We ran PET-OMat-S (machine-learned potential) on Nb1 Si1 Ti1 (Fmmm) and found that its minimum optical phonon frequency ω_min at the Γ point (imaginary modes negative) is 147.4 cm⁻¹. We ran hybrid DFT (HSE06) on Mo1 N3 Sc1 (Ama2) (+3% biaxial strain in the (100) plane) and found that its minimum optical phonon frequency ω_min at the Γ point (imaginary modes negative) is 60.34 cm⁻¹. We ran hybrid DFT (HSE06) on Al1 Cu1 Mo2 (P4/mmm) and found that its minimum optical phonon frequency ω_min at the Γ point (imaginary modes negative) is 143.4 cm⁻¹. We ran DFT (r2SCAN) on Cd1 Ge1 K2 S4 (C2) and found that its minimum optical phonon frequency ω_min at the Γ point (imaginary modes negative) is 60.47 cm⁻¹, its one-third of the trace of the high-frequency dielectric tensor is 4.196 and its long-wavelength index of refraction (isotropic average) is 2.049. We ran HISS on Tl4AsBi3 (P-43m) and found that its minimum optical phonon frequency ω_min at the Γ point (imaginary modes negative) is 13.63 cm⁻¹. We ran DFT (PBEsol) on Mg4Cd2TeSe5 (P1) (-1% uniaxial strain along [001]) and found that its minimum optical phonon frequency ω_min at the Γ point (imaginary modes negative) is 38.11 cm⁻¹, its one-third of the trace of the high-frequency dielectric tensor is 5.699 and its long-wavelength index of refraction (isotropic average) is 2.387. When Cu3SbS4 (P-43m) (on the lattice of Cu3AsS4) is calculated with hybrid DFT (HSE06), the minimum optical phonon frequency ω_min at the Γ point (imaginary modes negative) is 60.28 cm⁻¹. We ran MACE-MPA-0 (machine-learned potential) on Hf3RuN4 (Cmmm) and found that its minimum optical phonon frequency ω_min at the Γ point (imaginary modes negative) is -124.4 cm⁻¹. When Pt2 S3 Se3 Ti1 (P3m1) (on the lattice of HfPt2S3Se3) is calculated with r2SCAN+D3(BJ), the minimum optical phonon frequency ω_min at the Γ point (imaginary modes negative) is 23.79 cm⁻¹. When BeSe (beryllium selenide) (P4/nmm) (-0.5% uniaxial strain along [100]) is calculated with rVV10, the minimum optical phonon frequency ω_min at the Γ point (imaginary modes negative) is 125.1 cm⁻¹. We ran MACE-MPA-0 (machine-learned potential) on Nb1 Zr1 (Fd3̄m) and found that its minimum optical phonon frequency ω_min at the Γ point (imaginary modes negative) is 54.42 cm⁻¹. We ran PET-MAD-S 1.6 (machine-learned potential) on Pd1 Pt1 Sc2 (Fm3̄m) and found that its minimum optical phonon frequency ω_min at the Γ point (imaginary modes negative) is 69.36 cm⁻¹. We ran DFT-LDA on In1 Sn7 (I4̄2m) and found that its minimum optical phonon frequency ω_min at the Γ point (imaginary modes negative) is 30.68 cm⁻¹. We ran DFT (r2SCAN) on Ag2 Cu3 Ni1 (P3̄m1) (remark: doubtful) and found that its minimum optical phonon frequency ω_min at the Γ point (imaginary modes negative) is 48.00 cm⁻¹. When Sr₃V₂O₈ (strontium orthovanadate) (R3̄m) is calculated with r2SCAN+D3(BJ)-ATM, the minimum optical phonon frequency ω_min at the Γ point (imaginary modes negative) is -65.80 cm⁻¹, the one-third of the trace of the high-frequency dielectric tensor is 3.610, the long-wavelength index of refraction (isotropic average) is 1.900 and the signed birefringence (nε − nω) is 0.012. We ran DFT (r2SCAN) on Y4AsP2Se (P2/m) and found that its minimum optical phonon frequency ω_min at the Γ point (imaginary modes negative) is 104.4 cm⁻¹. When Pd3 Zn1 (Pm3̄m) is calculated with WC, the minimum optical phonon frequency ω_min at the Γ point (imaginary modes negative) is 137.8 cm⁻¹. We ran PET-OMAD-S (machine-learned potential) on Cu2CdCl4 (P-42m) and found that its minimum optical phonon frequency ω_min at the Γ point (imaginary modes negative) is 42.01 cm⁻¹. When RbKBaSrCl6 (R3) is calculated with PET-OMAD-S+D3(BJ) (machine-learned potential), the minimum optical phonon frequency ω_min at the Γ point (imaginary modes negative) is 58.25 cm⁻¹. When Hf2TiTe6 (P-3m1) (+1% biaxial strain in the (0001) plane) is calculated with rVV10, the minimum optical phonon frequency ω_min at the Γ point (imaginary modes negative) is 18.63 cm⁻¹. When Ge4 Nb3 Ti1 Zr4 (I4̄2m) is calculated with DFT (r2SCAN), the minimum optical phonon frequency ω_min at the Γ point (imaginary modes negative) is 96.37 cm⁻¹. We ran DFT (r2SCAN) on Br5 Cd1 Cl1 Rb1 Y1 (P1) (+2% uniaxial strain along [001]) and found that its minimum optical phonon frequency ω_min at the Γ point (imaginary modes negative) is 34.27 cm⁻¹, its one-third of the trace of the high-frequency dielectric tensor is 2.842 and its long-wavelength index of refraction (isotropic average) is 1.686. We ran DFT (PBEsol) on CdSiN2 (I-42d) and found that its minimum optical phonon frequency ω_min at the Γ point (imaginary modes negative) is 124.5 cm⁻¹. When TaHfRu6 (P4/mmm) is calculated with DFT (PBEsol), the minimum optical phonon frequency ω_min at the Γ point (imaginary modes negative) is 92.19 cm⁻¹, the ρab (phonon-limited, 300 K) is 20.40 uOhm cm, the phonon-limited electrical resistivity ρc at 300 K is 23.82 uOhm cm, the e-ph coupling constant is 1.014 and the electron mean free path (EMFP) at 300 K is 3.104 nm.